SnIrS₄ (C2/m, no. 12) was studied in r2SCAN+rVV10, where its iridium site moment equals 0.09 μB.